We ran r2SCAN+rVV10 on C19H16O (Cc, No. 9) and found that its distance to the next valence band is 0.00 eV.
When Ag2NiO3 (P-3m1, No. 164) is calculated with r2SCAN+U, the permittivity at 633 nm (ε1) is -4.6 and the permittivity at 633 nm (ε2) is 2.1.